* free pair of neutral magnesium and thallium atoms, lowest-energy electronic solution found, vs. two non-interacting atoms: scalar-relativistic PBE0 (remark: not checked against measurements; lacks spin-orbit coupling, which matters here) two-body interaction energy at 1.5 Å separation 17.42 eV, two-body interaction energy at 1.6 Å separation 12.25 eV, two-body interaction energy at 1.8 Å separation 6.159 eV, two-body interaction energy at 2 Å separation 2.882 eV, two-body interaction energy at 2.2 Å separation 1.158 eV, two-body interaction energy at 2.4 Å separation 0.264 eV
* alpha-quartz SiO2 (P3221), B on Si's site next to interstitial H, charge 0, C1 symmetry, local vibrational mode: the 3rd highest of 7: RPBE at r2SCAN's lattice (remark: its lab check passed, but had no case like this) harmonic wavenumber 1286 1/cm
* CH3Cl_ad → CH3_ad + Cl_ad on RhSi(011) (MnP-type, Si-terminated, axes b < a < c): optB88-vdW//rev-vdW-DF2 (remark: not checked against measurements) energy change of the surface reaction, each species adsorbed on its own -2.00 eV
* diffusion of the Mo vacancy along the coincidence interface of tetragonal MoSi2(110) with Ta-terminated WC-type TaN(0001), matched at 4:9 surface cells, rotated by 0.1°, TaN strained by 2.8% and 2.5%: r²SCAN (remark: this method missed its lab check; an idealized interface) point-defect segregation energy from bulk MoSi2 (negative if exothermic) -2.39 eV
* IrF adsorbed on Ir(211) precovered with 5.5 F per nm², 1.09 nm² cell: RPBE//rev-vdW-DF2 (remark: the same calculation in rev-vdW-DF2 missed its lab check on clean surfaces) energy of formation from Ir(s), HF(g) and H2(g) 0.72 eV, ΔΔE_ads vs. clean surface (positive = weaker binding) 0.88 eV
* MoN (Pnma), Ru in solid solution, rich limits from the elemental reference phases or the onset of spontaneous vacancy formation, neglecting secondary compound phases: RPBE on r2SCAN geometries (remark: not checked against measurements; the perfect host can distort, which makes this less sure; this route is in doubt) equilibrium activation energy for diffusion by the interstitial mechanism, relative to its most stable site (Mo-rich limit) 7.31 eV, equilibrium activation energy for diffusion by the interstitial mechanism, relative to its most stable site (N-rich limit) 7.74 eV
* e + NH2I → I + NH2+ + 2e (dissociative ionization, gas phase): CCSD(T)//ωB97X-D3(BJ) (remark: not checked against measurements) 0 K thermochemical threshold energy 12.92 eV
* isolated slab with 6 metal-atom layers built from bulk antipolar Pbca ZrO2 in the (001) orientation, orientation given for a 10.1 × 5.3 × 5.1 Å bulk cell, each surface carrying 5 adsorbed H2O per 53 Å²: r2SCAN+rVV10 (remark: not checked against measurements) E_rel w.r.t. monoclinic P21/c bulk and H2O(g) at 0 K -82.8 meV per cation, parent-crystal ΔE vs. bulk monoclinic (P21/c) 21.0 meV per cation